rhombohedral Mg4PdPtCu6 [R-3m, no. 166], 1:1 superlattice
functional: r2SCAN+rVV10
density of states within about 0.4 eV of the Fermi level: 0.307 states/eV per atom